DFT results

Y₂CuS₄ (I4/mmm), with the lattice vectors of Ce₂CuS₄; r2SCAN (remark: doubtful); density of states within about 0.2 eV of the Fermi energy 0.157 states/eV per atom
MoNbS₂Se₂ (P3m1); PBE+D3(BJ); density of states within about 0.2 eV of the Fermi energy 0.466 states/eV per atom
CoRhS2Br2, sheet; LDA; density of states within about 0.2 eV of the Fermi energy 0.246 states/eV per atom
MnFe₂Pt (Pmm2), ε_[010] = -3%, uniaxial; PBE; density of states within about 0.2 eV of the Fermi energy 0.887 states/eV per atom; spin polarization near EF -18.85 %; maximum atom-resolved spin moment 3.325 μB; E_strained − E_unstrained 1.867 meV/atom; uniaxial stress (+ tensile, − compressive) -1.648 GPa
In₂NAs (P3m1), (10-10) biaxial strain, ε = -0.5%; PBEsol; density of states within about 0.2 eV of the Fermi energy 0.193 states/eV per atom; E_strained − E_unstrained 0.430 meV/atom; average in-plane stress (σxx + σyy)/2 (tensile > 0) -0.625 GPa
HfTiSe₂Te₂, 2D form, uniaxial Δa/a0 = +0.5%, with a the shortest lattice vector; PBE (remark: doubtful); density of states within about 0.2 eV of the Fermi energy 0.280 states/eV per atom
Ni₄AlSi (P-6m2); LDA (VWN); density of states within about 0.2 eV of the Fermi energy 0.539 states/eV per atom
SnSb7 (R3m), +1% uniaxial strain along [11-20], other dimensions held; LDA; density of states within about 0.2 eV of the Fermi energy 0.332 states/eV per atom; E_strained − E_unstrained 0.764 meV/atom; uniaxial stress (+ tensile, − compressive) 0.838 GPa
NaCl-type indium monoantimonide; PBE; density of states within about 0.2 eV of the Fermi energy 0.670 states/eV per atom; ⟨vF⟩ 9.570 10⁵ m/s
PbSrFeBiO₆ (F-43m), at 4 GPa; optB86b-vdW; density of states within about 0.2 eV of the Fermi energy 0.282 states/eV per atom; spin polarization near EF -81.21 %; maximum atom-resolved spin moment 2.342 μB
Ta₂SiGe (Pmm2), ε_[010] = +1.5%, uniaxial; r2SCAN; density of states within about 0.2 eV of the Fermi energy 0.330 states/eV per atom; ⟨vF⟩ 7.398 10⁵ m/s; E_strained − E_unstrained 1.967 meV/atom; uniaxial stress (+ tensile, − compressive) 2.447 GPa
Zr₂InB (P6₃/mmc); PBEsol; density of states within about 0.2 eV of the Fermi energy 0.716 states/eV per atom